Calculated properties

## Y4ScP5 (I4/m)
GGA-PBEsol results
volume: 21.2 Å³ per atom

## Au3PdSn3 (R-3)
GGA-PBEsol results
volume: 22.1 Å³ per atom

## Ni12AlSi3 (P4/mmm, no. 123)
mBEEF results
volume: 10.4 Å³ per atom

## GdNi4In (F-43m, no. 216)
PBEsol+U results
volume: 14.1 Å³ per atom